- BaCdS2 in Pnma: HSE06 hole Fermi surface complexity factor (HSE06) 2.9, mh* in the lightest direction (HSE06) 0.36 m₀, largest eigenvalue of the HSE06 hole effective mass tensor 6.24 m₀, minimum vertical separation between the two highest valence bands near the VBM (HSE06) 0.00 eV, assured hole Fermi surface complexity factor (HSE06) 2.9, assured m*_DOS,h (HSE06) 1.87 m₀
- orthorhombic CdGaON in Pca2_1: HSE06 hole Fermi surface complexity factor (HSE06) 1.9, mh* in the lightest direction (HSE06) 0.77 m₀, largest eigenvalue of the HSE06 hole effective mass tensor 4.27 m₀, minimum vertical separation between the two highest valence bands near the VBM (HSE06) 0.02 eV, assured hole Fermi surface complexity factor (HSE06) 1.9, assured m*_DOS,h (HSE06) 1.89 m₀